r²SCAN predicts that Sn at the coincidence-site interface formed by Ru(0001) and low (α) quartz SiO2(0001) with O termination (solute occupying the most compressed Ru site, one per 0.82 nm², surface cells matched 13:4, rotated by 13.9°, SiO2 strained -0.9% and -0.9%) (remark: not checked against measurements; an idealized interface, with no sites tried inside the SiO2) has a ΔE_seg (bulk Ru substitutional reference, negative = exothermic segregation) of -1.19 eV.
r²SCAN gives Mg at the (21-31) twin boundary in hcp Ru (substituting for Ru 2.2 Å from the boundary plane, one solute atom per 0.93 nm²) (remark: this method missed its lab check) a ΔE_seg (bulk Ru substitutional reference, negative = exothermic segregation) of -0.71 eV.
r2SCAN+rVV10 gives Ta at the coincidence interface of Ru(0001) with two sheets of graphene (1 solute per 0.82 nm², 13:16 surface-cell coincidence, twist 13.9°, graphene strain -1% and -1%) (remark: not checked against measurements; an idealized interface, with no sites tried inside the graphene) a ΔE_seg for the most stable segregation site, bulk Ru substitutional reference (negative = attractive) of -0.50 eV.
r²SCAN gives Ta-segregated Ru(0001)/wz-AlN(000-1) coincidence interface, N-terminated (one impurity atom per 0.76 nm², near-coincidence match of 4:3 surface cells, in-plane rotation 30°, misfit accommodated by straining AlN 0.5% and 0.5%) (remark: not checked against measurements; an idealized interface, with no sites tried inside the AlN) a ΔE_seg for the most stable segregation site, bulk Ru substitutional reference (negative = attractive) of -1.47 eV.
RPBE predicts that Mg at the coincidence-site-lattice interface Ru(0001)/bcc Ta(110) (one solute atom per 0.76 nm², with Ta strained 0.2% and -1.8% to fit a 6:5 surface-cell match at 19.5° rotation) (remark: not checked against measurements; an idealized interface, with no sites tried inside the Ta) has a ΔE_seg for the most stable segregation site, bulk Ru substitutional reference (negative = attractive) of -0.33 eV.
GGA-PBEsol predicts that silver segregated at the Ru(0001)∥Ta-terminated WC-type TaN(0001) coincidence interface (one impurity atom per 1.01 nm², near-coincidence match of 16:13 surface cells, in-plane rotation 13.9°, misfit accommodated by straining TaN 2.2% and 2.2%) (remark: not checked against measurements; an idealized interface, with no sites tried inside the TaN) has a ΔE_seg for the most stable segregation site, bulk Ru substitutional reference (negative = attractive) of -0.69 eV.
r²SCAN predicts that Mo at the coincidence-site interface joining Ru(0001) to TiN(001) (one impurity atom per 1.01 nm², near-coincidence match of 16:11 surface cells, in-plane rotation 4.3°, misfit accommodated by straining TiN 3.1% and -0.2%) (remark: not checked against measurements; an idealized interface, with no sites tried inside the TiN) has a ΔE_seg for the most stable segregation site, bulk Ru substitutional reference (negative = attractive) of -0.33 eV.
r²SCAN gives fluorine at the coincidence-lattice interface between Ru(0001) and the Si-terminated (111) face of cubic 3C-SiC (solute occupying the most compressed Ru site, one per 0.76 nm², surface cells matched 4:3, rotated by 30°, SiC strained 1.4% and 1.4%) (remark: not checked against measurements; an idealized interface, with no sites tried inside the SiC) a ΔE_seg (bulk Ru substitutional reference, negative = exothermic segregation) of -0.48 eV.